Computed values

HSE03 predicts that the Au-Sn compound AuSn [P6/mmm] (remark: doubtful: it relaxed to a cell whose proportions differ from the given one's by over 8%) has a lowest optical phonon at the zone centre (negative if imaginary) of -56.08 cm⁻¹.
MACE-MPA-0 (machine-learned potential) gives the barium iridium zinc nitride Ba2IrZnN [P4/mmm] (uniaxial [110] strain of +2%, laterally clamped) a lowest optical phonon at the zone centre (negative if imaginary) of 12.51 cm⁻¹.
PBEsol gives the Ag-Co compound Ag4Co [I4/m] a volume of 15.6 Å³ per atom.
PBEsol predicts that ordered PbSe0.2Te0.8 [C2/m] (+3% (010) biaxial strain) has a volume of 33.6 Å³ per atom.
PET-MAD-S 1.6 (machine-learned potential) gives the niobium titanium silicide NbTiSi [I4/mmm] a shear modulus (Hill average) of 86.66 GPa, a Young's modulus (Hill average) of 220.3 GPa, an elastic constant C11 of 233.9 GPa, an elastic constant C12 of 128.1 GPa, an elastic constant C13 of 100.3 GPa and an elastic constant C33 of 326.8 GPa.
HSE06 gives the Cu-Ni-Co compound Cu2NiCo [P4/mmm] a lowest optical phonon at the zone centre (negative if imaginary) of 148.1 cm⁻¹.
WC predicts that ordered Sc0.6Al0.4N [C2/m] has a calculated smallest direct gap of 1.447 eV.
r2SCAN gives ordered Mg0.5Cd0.25Zn0.25Se [R3m] a volume of 26.0 Å³ per atom.
DD-r²SCANH gives KHO [Cmc2_1] a calculated band gap of 8.23 eV.
r2SCAN predicts that ordered Hg0.5Zn0.5Te [I-42d] has a lowest optical phonon at the zone centre (negative if imaginary) of 26.81 cm⁻¹, a mean lattice thermal conductivity at 300 K of 1.422 W/(m K), a lattice thermal conductivity across the c axis at 300 K of 1.410 W/(m K) and a mean lattice thermal conductivity at 300 K with a single isotope of each element of 1.430 W/(m K).
PET-OMat-S+D3(BJ) (machine-learned potential) gives ordered Mg0.875Hg0.125O [R-3m] a volume of 10.0 Å³ per atom.
r2SCAN predicts that the potassium cadmium tin oxide K2CdSnO4 [I-4] has a mean electron mass of 0.39 electron masses.
r2SCAN gives lead monosulfide (PbS) [P2_1/m] (external pressure of 6 GPa) a longest distance from S to its first shell of neighbours of 3.064 Å and a change in volume of -15.47 %.
PBEsol predicts that the Mg-Ir-Pt-In compound Mg3Ir2PtIn3 [P-62m] (remark: without LO-TO splitting) has a top optical phonon of 318 cm⁻¹.
SevenNet-0 (machine-learned potential) gives the Ca-Cu compound Ca2Cu [I4/mmm] an elastic constant C44 of 14.06 GPa, a Poisson's ratio (Hill average) of 0.301, a longitudinal speed of sound in a polycrystal of 4.229 km/s, a transverse speed of sound in a polycrystal of 2.258 km/s and an elastic Debye temperature of 246.6 K.
PBEsol gives the calcium beryllium arsenide CaBe5As4 [P-3m1] (remark: doubtful: the gap is so narrow that the bands may be inverted) a mean electron mass of 0.42 electron masses.